Computed values

HSE06+D3 gives Ba₂AsF (R3̄m, no. 166) a net spin moment of 0.00 μB/atom.
DFT-r2SCAN predicts that In₅Zr₈N₁₁ (R3̄m, no. 166) has a net spin moment of 0.00 μB/atom.